Calculated properties

Within HSE, AlGa2PSb2 (space group P3m1) (+1.5% uniaxial strain along [1-100], other dimensions held) is found to have a computed energy band gap of 0.00 eV. Within rVV10, TiZrHfSe6 (space group P312) is found to have an incompressibility of 36 GPa. Within CAM-B3LYP, ordered Ba0.25Ca0.75S (space group Cmmm) is found to have an average volume per atom of 25.9 Å^3/atom. TaNbCo4Al6 (space group I4/mmm) was studied in r²SCAN, where its density equals 7.151 g/cm3, its mean nearest-neighbour distance equals 2.510 Å, its a-axis length equals 4.007 Å, its lattice parameter c equals 19.42 Å and its mean bond length between the Co site and its 8 nearest neighbours equals 2.450 Å. Mg3HfZr5N3 (space group Cm) was studied in OFR2 (remark: doubtful: it includes the strain energy of another functional's geometry), where its ΔE_mix vs. C2/m MgZr2N and C2/m MgHf2N equals -0.890 meV per atom. Within GGA-PBEsol, Cd2ZnRh6Ba3 (space group C2/m) (remark: doubtful: it relaxed to a cell whose proportions differ from the given one's by over 8%) is found to have a near-Fermi-level density of states (DOS, window half-width ≈ 0.4 eV) of 0.760 states/eV per atom, a shear modulus (VRH average) of 29.07 GPa, a polycrystalline Young's modulus (Hill) of 77.21 GPa, a max. Γ phonon freq. (computed cell) of 228.7 1/cm, a ΔE_mix vs. R-3m BaRh2Zn and R-3m BaRh2Cd of 5.634 meV per atom and a VRH Poisson's ratio of 0.328. Within LDA, Sn5GeSi3C (space group Cm) (-4.5% biaxial strain in the (001) plane) is found to have a near-Fermi-level density of states (DOS, window half-width ≈ 0.2 eV) of 0.092 states/eV per atom, an energy relative to the unstrained structure of 42.05 meV per atom and a mean biaxial stress (tension positive) of -6.400 GPa. Within r²SCAN0, Al2TlIn2Sb5 (space group Imm2) (at 1.5 GPa) is found to have a computed energy band gap of 1.42 eV. Within GGA-PBEsol, NiPtW (space group I4mm) is found to have a near-Fermi-level density of states (DOS, window half-width ≈ 0.2 eV) of 0.890 states/eV per atom, an average vF of 3.663 10⁵ m/s, a shear modulus (VRH average) of 125.0 GPa, a polycrystalline Young's modulus (Hill) of 326.5 GPa, a second-order elastic constant C11 of 491.6 GPa and a second-order elastic constant C12 of 159.9 GPa. Within HSE, InZnRh2 (space group P4/mmm) (+2% biaxial strain in the (110) plane) is found to have a computed energy band gap of 0.00 eV. TaWZr2C4 (space group Pmm2) was studied in HSE12s+SOC, where its computed energy band gap equals 0.00 eV. Within GGA-PBEsol, L12 Ni3Au is found to have a near-Fermi-level density of states (DOS, window half-width ≈ 0.2 eV) of 1.678 states/eV per atom, an average vF of 2.211 10⁵ m/s, a spin polarisation in the vicinity of the Fermi level of -77.38 % and a largest single-site spin moment (m_max) of 0.542 μB. Within GGA-PBEsol, GaZn2Ag (space group R3m) is found to have a near-Fermi-level density of states (DOS, window half-width ≈ 0.2 eV) of 0.275 states/eV per atom and an average vF of 9.985 10⁵ m/s. Within SG4, InPdBa (space group P-6m2) is found to have a near-Fermi-level density of states (DOS, window half-width ≈ 0.2 eV) of 0.784 states/eV per atom, an average vF of 4.611 10⁵ m/s, an unscreened plasma energy averaged over polarisation directions of 4.462 eV, a ħω_p,ab of 4.851 eV, an unscreened plasma frequency along c of 3.558 eV and a direction-averaged resistivity scaling figure of merit (ρ0λ) of 15.91 10⁻¹⁶ Ω m². Within r²SCAN-L, ScSi (space group Pnma) is found to have a near-Fermi-level density of states (DOS, window half-width ≈ 0.2 eV) of 0.483 states/eV per atom. Within HSE, MoTiGeC3 (space group P3m1) (-0.8% biaxial strain in the (0001) plane) is found to have an average volume per atom of 12.4 Å^3/atom.